Simulation summary

HfO2 (space group Pca21), N on O's site next to N on O's site, charge +3, spin 1/2, on the O site with 3 Hf at a mean 2.10 Å and the O site with 4 Hf at a mean 2.18 Å, about C1 symmetry, nucleus: Hf with 5 O at 1.96 to 2.16 Å and 2 N at 2.24 to 2.40 Å, 2.4 Å from the atom with the most spin | HSE (remark: the electron may be partly the host's own) | local spin population from Voronoi analysis 0.051 electrons | p-orbital spin population in the atom's PAW sphere 0.003 electrons | d-projected spin magnetization within the atom's PAW sphere 0.041 electrons